O5 Sn3 Zn2 (I4/mmm, no. 139) by MACE-MPA-0 (machine-learned potential) → wavenumber of the lowest-lying optical phonon at the Brillouin zone centre (negative if imaginary) -224.4 1/cm
Co1 Mo1 Si1 (F-43m, no. 216) by r²SCAN → near-Fermi-level density of states (DOS, window half-width ≈ 0.2 eV) 1.016 states/eV per atom, average Fermi velocity 1.955 10⁵ m/s, spin polarisation of the electronic states near the Fermi level 85.67 %, maximum local spin moment 0.504 μ_B